DFT results

According to r²SCAN, Ga substituting for Al (site 1 of 4) in AgAl7 (space group R-3m) (1 in 28) has an a-axis length of 2.857 Å, a c of 54.73 Å, an average nearest-neighbor distance at the 12-coordinate dopant site of 2.843 Å and a change in cell volume per atom of 0.118 %. At the HSE level, a neutral Ag vacancy (site 3 of 3) in Ag3CuIn8 (space group P422) (24-atom cell, from the pure elements) (remark: doubtful: it includes the strain energy of another functional's geometry) shows a formation energy E_f of 0.4 eV. At the PET-MAD-S 1.6 (machine-learned potential) level, Y4InSe3 (space group I4/mmm) shows an arithmetic mean of the Voigt and Reuss shear moduli of 35.15 GPa, an E_Hill of 90.79 GPa, a C11 of 165.6 GPa, a C12 of 26.96 GPa, a C13 of 26.32 GPa and a C33 of 162.9 GPa. According to TPSS, the (110) surface of fergusonite LaNbO4 (space group C2/c) (14.6 Å film) has a conduction band minimum below the vacuum level of 1.1 eV. According to optB86b-vdW, hafnium substituting for titanium (Hf_Ti) in TiV5 (space group C2/m, #12) (1 out of 4) has a DOS within ~0.4 eV of EF of 1.602 states/eV per atom. At the r2SCAN+SOC level, Au substituting for Ta (site 1 of 2) in TaSe3 (space group P21/m) (1 in 12) shows a DOS within ~0.4 eV of EF of 0.240 states/eV per atom. At the DFT-LDA level, iron substituting for zinc (FeZn) (site 4 of 4) in HgZn2Se3 (space group P3m1, #156) (1 out of 12) (remark: doubtful: it includes the strain energy of another functional's geometry) shows an energy of substitution of 1.9 eV. According to HSE, Zr3Ti3CoS2 (space group P-62m) has an E_f of -0.9 eV per atom.